{"compound": "LaTiIr", "space_group": "#129", "method": "r²SCAN", "EFG Vzz (Ir) [×10²¹ V/m²]": 15.2, "Ir quadrupolar asymmetry parameter ηQ": 0.00, "Ir NQCC (absolute value) [MHz]": 301, "highest NQR transition frequency for Ir [MHz]": 150}
{"compound": "FeCoGa2", "space_group": "I4/mmm", "method": "r²SCAN + SOC", "mL(Fe) with spins along the c direction [μ_B]": 0.041, "mL(Co) with spins along the c direction [μ_B]": 0.038, "Fe orbital magnetic moment (spin quantization axis along a) [μ_B]": 0.050, "Co orbital magnetic moment (spin quantization axis along a) [μ_B]": 0.046}
{"compound": "Ni₂Ir", "space_group": "#71", "method": "r²SCAN", "Ir NQCC (absolute value) [MHz]": 136, "highest NQR transition frequency for Ir [MHz]": 68.6}
{"compound": "Mn3Si", "space_group": "Fm-3m", "method": "PBEsol", "ωp for minority-spin electrons [eV]": 1.0, "minority-spin electronic density of states N_↓(EF) [per eV per atom]": 0.093}